DFT results

When Pb2SnTiS6 (Fm-3m, #225) is calculated with DFT (r2SCAN) (remark: doubtful: it includes the strain energy of another functional's geometry), the energy per atom referenced to the Pmm2 structure is 201.7 meV/atom. When Pb2ZrTiO6 (P4mm, #99) is calculated with DFT-PBE, the energy per atom referenced to the Pmm2 structure is -7.70 meV/atom. We ran PET-OMAD-S (machine-learned potential) on ordered Mg0.5Zn0.5O (P3m1, #156) and found that its energy per atom referenced to the Pmm2 structure is 4.50 meV/atom. When ordered SnS0.5Se0.5 (P4/mmm, #123) is calculated with rSCAN (remark: doubtful: it includes the strain energy of another functional's geometry), the energy per atom referenced to the Pmm2 structure is 4.81 meV/atom.